{"compound": "Nb3SnH", "space_group": "#40", "system": "(011) face", "method": "r2SCAN", "surface energy σ [J m-2]": 1.99}
{"compound": "antiperovskite Mn3RhN", "space_group": "#221", "system": "(210) face", "method": "r2SCAN", "surface energy σ [J m-2]": 1.87}
{"compound": "Sr7Nb6O21", "space_group": "#148", "system": "(0001) face", "method": "r2SCAN+rVV10", "surface energy σ [J m-2]": 0.96}
{"compound": "ZnZrNb2O8", "space_group": "#3", "system": "(10-1) face", "method": "r2SCAN", "surface energy σ [J m-2]": 1.68}